According to r2SCAN+U, La2NiCoO6 (space group R-3) has a site moments (Ni) of 1.54 μB and a site moments (Co) of 1.44 μB.

At the r2SCAN meta-GGA level, Ga₃GeNi₄ (space group No. 146) shows an elastic constant (C11) of 258 GPa, an elastic constant (C12) of 109 GPa, an elastic constant (C13) of 119 GPa, an elastic constant (C33) of 266 GPa, an elastic constant (C44) of 79.1 GPa and an elastic constant (C14) of 5.6 GPa.